Calculated properties

La3Pd2Ag4 [C2/m, #12] was studied in r2SCAN, where its ⟨V_Bader⟩(La) equals 22.8 Å3, its ⟨V_Bader⟩(Pd) equals 25.2 Å3 and its ⟨V_Bader⟩(Ag) equals 24.0 Å3.
La2Pt4Zn3Ga [P-4m2] was studied in r2SCAN, where its ⟨V_Bader⟩(La) equals 21.2 Å3, its ⟨V_Bader⟩(Pt) equals 24.0 Å3, its ⟨V_Bader⟩(Zn) equals 13.2 Å3 and its ⟨V_Bader⟩(Ga) equals 14.7 Å3.
ErPS4 [I41/acd, #142] was studied in r2SCAN, where its ⟨V_Bader⟩(Er) equals 15.3 Å3, its ⟨V_Bader⟩(P) equals 9.8 Å3 and its ⟨V_Bader⟩(S) equals 27.4 Å3.
Cs3PmSb2O6 [P-3m1] was studied in r2SCAN, where its ⟨V_Bader⟩(Cs) equals 34.5 Å3, its ⟨V_Bader⟩(Pm) equals 16.3 Å3, its ⟨V_Bader⟩(Sb) equals 28.4 Å3 and its ⟨V_Bader⟩(O) equals 16.5 Å3.
Within r2SCAN, SrCrSeO6 [C2, #5] is found to have a ⟨V_Bader⟩(Sr) of 17.5 Å3, a ⟨V_Bader⟩(Cr) of 6.8 Å3, a ⟨V_Bader⟩(Se) of 6.4 Å3 and a ⟨V_Bader⟩(O) of 13.9 Å3.
Within r2SCAN+U, TiP3O9 [Cc, #9] is found to have a ⟨V_Bader⟩(Ti) of 8.2 Å3, a ⟨V_Bader⟩(P) of 2.8 Å3 and a ⟨V_Bader⟩(O) of 16.4 Å3.
Cs3PmTm2S6 [C2/m] was studied in r2SCAN+rVV10, where its ⟨V_Bader⟩(Cs) equals 34.8 Å3, its ⟨V_Bader⟩(Pm) equals 18.5 Å3, its ⟨V_Bader⟩(Tm) equals 14.7 Å3 and its ⟨V_Bader⟩(S) equals 31.7 Å3.
Within r2SCAN, AuGaGe [P63mc, #186] is found to have a ⟨V_Bader⟩(Au) of 25.7 Å3, a ⟨V_Bader⟩(Ga) of 16.6 Å3 and a ⟨V_Bader⟩(Ge) of 20.4 Å3.
MgAu14Ge [Amm2, #38] was studied in r2SCAN, where its ⟨V_Bader⟩(Mg) equals 5.6 Å3, its ⟨V_Bader⟩(Au) equals 18.5 Å3 and its ⟨V_Bader⟩(Ge) equals 16.5 Å3.
monoclinic MnSb2S4 [C2/m, #12] was studied in r2SCAN+rVV10, where its ⟨V_Bader⟩(Mn) equals 11.4 Å3, its ⟨V_Bader⟩(Sb) equals 22.4 Å3 and its ⟨V_Bader⟩(S) equals 27.1 Å3.
ThCu2Ge2 [I4/mmm, #139] was studied in r2SCAN, where its ⟨V_Bader⟩(Th) equals 22.4 Å3, its ⟨V_Bader⟩(Cu) equals 13.9 Å3 and its ⟨V_Bader⟩(Ge) equals 18.8 Å3.
SrMg2VF8 [Cmmm] was studied in r2SCAN+U, where its ⟨V_Bader⟩(Sr) equals 16.1 Å3, its ⟨V_Bader⟩(Mg) equals 4.7 Å3, its ⟨V_Bader⟩(V) equals 10.5 Å3 and its ⟨V_Bader⟩(F) equals 15.3 Å3.
Within r2SCAN+U, Li5Mn2Fe3O10 [P-1, #2] is found to have a ⟨V_Bader⟩(Li) of 3.0 Å3, a ⟨V_Bader⟩(Mn) of 7.9 Å3, a ⟨V_Bader⟩(Fe) of 7.5 Å3 and a ⟨V_Bader⟩(O) of 13.1 Å3.
CaAg4Al4 [I4/m] was studied in r2SCAN, where its ⟨V_Bader⟩(Ca) equals 18.2 Å3, its ⟨V_Bader⟩(Ag) equals 30.4 Å3 and its ⟨V_Bader⟩(Al) equals 11.5 Å3.
Within r2SCAN, PtAu14Sn [Amm2, #38] is found to have a ⟨V_Bader⟩(Pt) of 18.4 Å3, a ⟨V_Bader⟩(Au) of 17.7 Å3 and a ⟨V_Bader⟩(Sn) of 15.9 Å3.
La3Ag3Al8 [Immm, #71] was studied in r2SCAN, where its ⟨V_Bader⟩(La) equals 23.0 Å3, its ⟨V_Bader⟩(Ag) equals 23.8 Å3 and its ⟨V_Bader⟩(Al) equals 19.3 Å3.
Within r2SCAN, Y(SeO3)F [P21/m] is found to have a ⟨V_Bader⟩(Y) of 12.3 Å3, a ⟨V_Bader⟩(Se) of 18.4 Å3, a ⟨V_Bader⟩(O) of 16.8 Å3 and a ⟨V_Bader⟩(F) of 18.4 Å3.
Within r2SCAN, Ca3Ni6P5 [Pmmn] is found to have a ⟨V_Bader⟩(Ca) of 12.1 Å3, a ⟨V_Bader⟩(Ni) of 12.5 Å3 and a ⟨V_Bader⟩(P) of 18.7 Å3.
Within r2SCAN, Hf5Ru4Al [P4/mmm, #123] is found to have a ⟨V_Bader⟩(Hf) of 13.7 Å3, a ⟨V_Bader⟩(Ru) of 21.1 Å3 and a ⟨V_Bader⟩(Al) of 19.1 Å3.
TaSnSb [Fddd, #70] was studied in r2SCAN, where its ⟨V_Bader⟩(Ta) equals 16.8 Å3, its ⟨V_Bader⟩(Sn) equals 23.8 Å3 and its ⟨V_Bader⟩(Sb) equals 25.6 Å3.
LaPt2In5 [Immm, #71] was studied in r2SCAN, where its ⟨V_Bader⟩(La) equals 24.5 Å3, its ⟨V_Bader⟩(Pt) equals 26.1 Å3 and its ⟨V_Bader⟩(In) equals 21.5 Å3.
Within r2SCAN, PdCu2Au [Pmmn] is found to have a ⟨V_Bader⟩(Pd) of 15.7 Å3, a ⟨V_Bader⟩(Cu) of 10.8 Å3 and a ⟨V_Bader⟩(Au) of 18.0 Å3.
Sc5Pd4Ge6 [Immm, #71] was studied in r2SCAN, where its ⟨V_Bader⟩(Sc) equals 11.5 Å3, its ⟨V_Bader⟩(Pd) equals 20.5 Å3 and its ⟨V_Bader⟩(Ge) equals 20.5 Å3.
Within r2SCAN, Ba4GeSb [C2/c, #15] is found to have a ⟨V_Bader⟩(Ba) of 39.9 Å3, a ⟨V_Bader⟩(Ge) of 44.9 Å3 and a ⟨V_Bader⟩(Sb) of 62.7 Å3.
Within r2SCAN, Sr2Ir3CuSb4 [P-4m2, #115] is found to have a ⟨V_Bader⟩(Sr) of 18.6 Å3, a ⟨V_Bader⟩(Ir) of 25.6 Å3, a ⟨V_Bader⟩(Cu) of 16.2 Å3 and a ⟨V_Bader⟩(Sb) of 23.2 Å3.
Within r2SCAN, TaNbCrRu [F-43m, #216] is found to have a ⟨V_Bader⟩(Ta) of 14.8 Å3, a ⟨V_Bader⟩(Nb) of 13.8 Å3, a ⟨V_Bader⟩(Cr) of 13.0 Å3 and a ⟨V_Bader⟩(Ru) of 19.3 Å3.
PtAuSb [C2/m, #12] was studied in r2SCAN, where its ⟨V_Bader⟩(Pt) equals 20.0 Å3, its ⟨V_Bader⟩(Au) equals 19.8 Å3 and its ⟨V_Bader⟩(Sb) equals 19.1 Å3.
Within r2SCAN+rVV10, Rb2TaI2Br4 [Fmmm, #69] is found to have a ⟨V_Bader⟩(Rb) of 29.6 Å3, a ⟨V_Bader⟩(Ta) of 14.1 Å3, a ⟨V_Bader⟩(I) of 46.2 Å3 and a ⟨V_Bader⟩(Br) of 37.8 Å3.
Within r2SCAN, Li4MoO5 [P-1, #2] is found to have a ⟨V_Bader⟩(Li) of 2.9 Å3, a ⟨V_Bader⟩(Mo) of 8.4 Å3 and a ⟨V_Bader⟩(O) of 13.6 Å3.
Within r2SCAN+U, Mg14NiCrO16 [Pmmm, #47] is found to have a ⟨V_Bader⟩(Mg) of 4.5 Å3, a ⟨V_Bader⟩(Ni) of 8.6 Å3, a ⟨V_Bader⟩(Cr) of 9.0 Å3 and a ⟨V_Bader⟩(O) of 13.7 Å3.
Mg4Ag [I4/mmm, #139] was studied in r2SCAN, where its ⟨V_Bader⟩(Mg) equals 16.6 Å3 and its ⟨V_Bader⟩(Ag) equals 36.5 Å3.
LiGaSnF6 [P312, #149] was studied in r2SCAN, where its ⟨V_Bader⟩(Li) equals 2.9 Å3, its ⟨V_Bader⟩(Ga) equals 6.5 Å3, its ⟨V_Bader⟩(Sn) equals 20.0 Å3 and its ⟨V_Bader⟩(F) equals 14.8 Å3.